Calculated properties

According to r²SCAN, rhombohedral FeB2 (R-3m, No. 166) has a density ρ of 5.736 g/cm3, a mean NN distance of 1.868 Å, a unit-cell parameter a of 2.991 Å, a cell length c of 17.37 Å and a Fe-site bond length averaged over the 10 nearest neighbours of 2.127 Å.
According to HSE06, orthorhombic Cs3RbOI2 (Immm, No. 71) has a density ρ of 3.858 g/cm3, a mean NN distance of 3.148 Å, a unit-cell parameter a of 5.736 Å, a lattice constant b of 5.908 Å, a cell length c of 19.15 Å and an I-site bond length averaged over the 9 nearest neighbours of 4.046 Å.
At the r²SCAN level, Sc5Ir6Al (Immm) shows a density ρ of 12.14 g/cm3, a mean NN distance of 2.719 Å, a unit-cell parameter a of 4.492 Å, a lattice constant b of 6.341 Å, a cell length c of 13.49 Å and a first-shell ⟨d⟩ at the Sc site of 2.888 Å.
At the PBEsol level, LaScO3 (P3m1) shows a density ρ of 5.681 g/cm3, a mean NN distance of 2.180 Å, a unit-cell parameter a of 3.680 Å, a cell length c of 5.780 Å and a Sc-site bond length averaged over the 4 nearest neighbours of 2.098 Å. Measurements on LaScO3 (perovskite, Pnma) find a density of 5.786 g/cm³ (from unit-cell volume).
At the r²SCAN+rVV10 level, trigonal Ge3Cl4Br2 (P-3m1, No. 164) shows a density ρ of 3.618 g/cm3, a mean NN distance of 2.708 Å, a unit-cell parameter a of 3.911 Å, a cell length c of 18.00 Å and a Ge-site bond length averaged over the 6 nearest neighbours of 2.721 Å.
At the r²SCAN level, rhombohedral Lu6WO12 (R-3, No. 148) shows a density ρ of 9.674 g/cm3, a mean NN distance of 2.071 Å, a unit-cell parameter a of 9.630 Å, a cell length c of 9.141 Å and a Lu-site bond length averaged over the 6 nearest neighbours of 2.246 Å. Experimentally, it has a = 9.618, c = 9.145 Å.
At the r²SCAN level, monoclinic Zn2Al (C2/c, No. 15) shows a density ρ of 5.692 g/cm3, a mean NN distance of 2.654 Å, a unit-cell parameter a of 8.665 Å, a lattice constant b of 4.476 Å, a cell length c of 6.398 Å and a lattice angle β of the conventional cell of 132.1 deg.
At the PBEsol level, orthorhombic LiTlO (Pmmn, No. 59) shows a density ρ of 7.762 g/cm3, a mean NN distance of 2.072 Å, a unit-cell parameter a of 3.319 Å, a lattice constant b of 3.552 Å, a cell length c of 8.250 Å and a Li-site bond length averaged over the 4 nearest neighbours of 1.983 Å.
At the PBEsol level, MgCdSe2 (P-6m2) shows a density ρ of 4.737 g/cm3, a mean NN distance of 2.628 Å, a unit-cell parameter a of 4.552 Å, a cell length c of 5.756 Å and a Cd-site bond length averaged over the 5 nearest neighbours of 2.728 Å.
At the r²SCAN level, orthorhombic Ti3In (Cmcm, No. 63) shows a density ρ of 5.967 g/cm3, a mean NN distance of 2.928 Å, a unit-cell parameter a of 5.899 Å, a lattice constant b of 10.22 Å, a cell length c of 4.771 Å and an In-site bond length averaged over the 12 nearest neighbours of 2.944 Å.
According to r²SCAN+D3(BJ), C2H3HgClN (P21/m) has a density ρ of 4.424 g/cm3, a mean NN distance of 1.446 Å, a unit-cell parameter a of 3.779 Å, a lattice constant b of 6.089 Å, a cell length c of 9.138 Å and a lattice angle β of the conventional cell of 98.43 deg.
At the HSE06 level, monoclinic Mg2AgGaTe3Se (Cm, No. 8) (Cm order with 50% unlike pairs) shows a density ρ of 4.669 g/cm3, a mean NN distance of 2.590 Å, a unit-cell parameter a of 12.57 Å, a lattice constant b of 8.880 Å, a cell length c of 8.769 Å and a lattice angle β of the conventional cell of 90.48 deg.
According to PBEsol, tetragonal RuPtPdNi5 (P4/mmm, No. 123) has a density ρ of 12.13 g/cm3, a mean NN distance of 2.509 Å, a unit-cell parameter a of 3.668 Å, a cell length c of 7.082 Å and a Ru-site bond length averaged over the 12 nearest neighbours of 2.519 Å.
According to HSE06, orthorhombic HfPbO4 (Cmmm, No. 65) has a density ρ of 9.506 g/cm3, a mean NN distance of 2.091 Å, a unit-cell parameter a of 6.925 Å, a lattice constant b of 6.946 Å, a cell length c of 3.266 Å and a Pb-site bond length averaged over the 6 nearest neighbours of 2.155 Å.
At the r²SCAN level, monoclinic PtCoGeSi (Pm, No. 6) shows a density ρ of 10.62 g/cm3, a mean NN distance of 2.330 Å, a unit-cell parameter a of 5.357 Å, a lattice constant b of 3.441 Å, a cell length c of 6.018 Å and a lattice angle β of the conventional cell of 90.61 deg.
According to r²SCAN, MoIrAu (P21/m) has a density ρ of 17.35 g/cm3, a mean NN distance of 2.721 Å, a unit-cell parameter a of 4.821 Å, a lattice constant b of 4.564 Å, a cell length c of 4.859 Å and a lattice angle β of the conventional cell of 119.7 deg.